Calculated properties

HgAuTe$_2$ [R$\bar{3}$m, #166] was studied in the relaxation of a second structure type (r²SCAN+rVV10), where its ΔE$_g$ (DFT) on going to the chalcopyrite phase equals 0.00 eV and its volume change on transformation to the chalcopyrite structure equals 24.5 %.